Simulation summary

Ag<sub>6</sub>ZnF<sub>8</sub> (No. 148)
functional: r²SCAN
frequency of the highest polar LO mode: 392 cm^-1

Cu<sub>2</sub>Al<sub>2</sub>TeS<sub>3</sub> (No. 5)
functional: r²SCAN
formation enthalpy: -0.79 eV atom⁻¹

Ba<sub>2</sub>NbO<sub>3</sub>N (No. 63)
functional: r²SCAN
formation energy relative to the convex hull: 0.0 meV/atom
cohesion energy: 6.06 eV atom⁻¹
mass per unit volume: 6.23 g/cc

La<sub>3</sub>SbO<sub>7</sub> (No. 63), electrons
functional: r²SCAN with spin–orbit coupling
S (600 K, doping 1e+18 cm⁻³): -535 uV/K
S (600 K, doping 1e+19 cm⁻³): -339 uV/K
S (600 K, doping 1e+20 cm⁻³): -158 uV/K
S (600 K, doping 1e+21 cm⁻³): -43 uV/K